Simulation summary

## bare W(110), surface W atom (bonded to 10 W, and to Si of the adsorbate; level with the adsorbate-free surface's top heavy atom) beside reacted SiHCl3 (split into Cl2HSi (on W) and Cl (on W)), coverage 0.88 per nm²
r²SCAN on r²SCAN+rVV10 geometries results
remark: other products may be lower
Bader charge on W in the ground state: 0.06 e
Bader charge of W with the core hole (hole charge included): -0.54 e